Computed values

TiVO4 [P-421m], +1.5% biaxial strain in the (001) plane
functional: PBE+U
net magnetic moment: 0.17 μB/atom

Mo4Mn2InO17 [P-3m1]
functional: r²SCAN
net magnetic moment: 0.29 μB/atom

SmSbTe [P4/nmm], +1.5% shear strain between [110] and [001]
functional: WC
net magnetic moment: 1.78 μB/atom

NiCoSeTe, 2D slab
functional: PBE
net magnetic moment: 0.50 μB/atom

K5Fe2MnO6 [I-42d]
functional: r²SCAN
net magnetic moment: 0.86 μB/atom

MnGaGe [P4/nmm], -0.5% biaxial strain in the (100) plane
functional: LDA
net magnetic moment: 0.74 μB/atom
experiment: unstrained MnGaGe (Cu2Sb type, P4/nmm): saturation moment per atom = 0.553 μB

MnNiP2S6 [C2], -2.4% biaxial strain in the (001) plane
functional: LDA
net magnetic moment: 0.30 μB/atom

RbMnBi [P4/nmm]
functional: HSE06
net magnetic moment: 0.00 μB/atom

Pb2ZrRuO6 [Pmm2]
functional: PBE
net magnetic moment: 0.20 μB/atom

CoPd [P-3m1]
functional: PBE
net magnetic moment: 1.06 μB/atom
experiment: CoPd (Fm-3m): saturation moment per atom = 1.16 μB (extrapolated to 0 K and infinite field, magnetic induction)

MnCo3PbGa3 [R3]
functional: optB88-vdW
net magnetic moment: 0.63 μB/atom

VZr [Pm-3m], +1.2% uniaxial strain along [001]
functional: PBE
net magnetic moment: 0.00 μB/atom